In experiments on ZrCl (R-3m), the formation enthalpy is -63 kcal/mol (single crystal, 298.15 K). According to rev-vdW-DF2, ZrCl (space group R-3m) has an E_f of -1.39 eV/atom.
According to DFT (PBE), Cs7GdO5 (space group F-43m) has a calculated Eg^dir of 0.35 eV.
At the DFT (PBE) level, trirutile LiNiFeF6 (space group P4_2nm) shows a maximum local moment m_max of 3.87 μ_B, a spontaneous magnetization of 0.34 T and a FM stabilisation energy against the most favourable competing order of -75 meV per magnetic atom.
At the r2SCAN+D4 level, AsCl5 (space group R-3m) shows an E_f of -0.59 eV/atom.